Simulation summary

W2Mn2O9 (No. 15); r²SCAN; ΔEf -2.18 eV atom⁻¹
W2In2O5 (No. 14); r²SCAN; ΔEf -1.71 eV atom⁻¹
Cu2ZnNiO5 (P2/m); r2SCAN+U; ΔEf -1.02 eV atom⁻¹
Fe4Nb4TaSi4 (No. 87); r²SCAN; ΔEf -0.54 eV atom⁻¹